InGaZnO4 in a low-density amorphous state at 5.24 g/cm³, In atom (bonded to 5 O at 2.03 to 2.29 Å), pristine structure from quench run 1 by r2SCAN meta-GGA (remark: such values missed their lab check, which had only other elements; a learned potential made the glass) -> quadrupole coupling C_Q of ¹¹⁵In -219 MHz, field-gradient asymmetry η 0.09